{"compound": "TiO2", "space_group": "Pca21", "system": "at 6 GPa", "method": "DFT (PBE)", "ΔH relative to the CaF₂-type structure [meV per atom]": -239.2}